DFT results

With DFT-r2SCAN, we obtain for the Y-Sc-Zn compound Y4ScZn5 (space group No. 123) a permittivity at 633 nm (ε1) of 3.2 and a permittivity at 633 nm (ε2) of 18.
With DFT-r2SCAN, we obtain for the Hf-Co-Ni-Al compound Hf3CoNi2Al3 (space group No. 189) a permittivity at 633 nm (ε1) of 6.5 and a permittivity at 633 nm (ε2) of 32.
Calculations on the Rh-Mn-In compound Rh2MnIn (space group No. 123) with DFT-r2SCAN yield a permittivity at 633 nm (ε1) of 0.80 and a permittivity at 633 nm (ε2) of 17.
Calculations on the Pd-Zr-In compound Pd2ZrIn (space group No. 194) with DFT-r2SCAN yield a permittivity at 633 nm (ε1) of 14 and a permittivity at 633 nm (ε2) of 12.
With DFT-r2SCAN, we obtain for strontium platinum aluminum silicide (SrPt2AlSi) (space group No. 119) a permittivity at 633 nm (ε1) of -15 and a permittivity at 633 nm (ε2) of 15.
Calculations on the Nb-Rh compound NbRh (space group No. 123) with DFT-r2SCAN yield a permittivity at 633 nm (ε1) of 3.0 and a permittivity at 633 nm (ε2) of 37.
Calculations on L21 Ni2FeGa with DFT-r2SCAN yield a permittivity at 633 nm (ε1) of 2.9 and a permittivity at 633 nm (ε2) of 22.
With DFT-r2SCAN, we obtain for the Hf-Ir-Al compound Hf2Ir3Al9 (space group No. 63) a permittivity at 633 nm (ε1) of 16 and a permittivity at 633 nm (ε2) of 29.
Calculations on the Ti-Nb-Au compound TiNbAu4 (space group No. 123) with DFT-r2SCAN yield a permittivity at 633 nm (ε1) of -2.5 and a permittivity at 633 nm (ε2) of 13.
With DFT-r2SCAN, we obtain for LaY3Pt2 (space group Pmc21) a permittivity at 633 nm (ε1) of -2.6 and a permittivity at 633 nm (ε2) of 19.
Calculations on Sc2In3Ga3 (space group Pmmm) with DFT-r2SCAN yield a permittivity at 633 nm (ε1) of -16 and a permittivity at 633 nm (ε2) of 34.
Calculations on scandium hafnium niobium nitride (Sc2HfNbN4) (space group No. 10) with DFT-r2SCAN yield a permittivity at 633 nm (ε1) of -9.1 and a permittivity at 633 nm (ε2) of 5.4.
With DFT-r2SCAN, we obtain for the Ag-Zn-Ga compound Ag2Zn2Ga (space group No. 15) a permittivity at 633 nm (ε1) of -12 and a permittivity at 633 nm (ε2) of 27.
Calculations on the Zr-Ga compound Zr5Ga (space group No. 65) with DFT-r2SCAN yield a permittivity at 633 nm (ε1) of -5.4 and a permittivity at 633 nm (ε2) of 23.
With r2SCAN+rVV10, we obtain for strontium gold telluride (Sr2AuTe) (space group No. 63) a permittivity at 633 nm (ε1) of 6.1 and a permittivity at 633 nm (ε2) of 2.2.
With DFT-r2SCAN, we obtain for the Mg-Pd-Zn compound Mg5PdZn4 (space group No. 123) a permittivity at 633 nm (ε1) of -28 and a permittivity at 633 nm (ε2) of 14.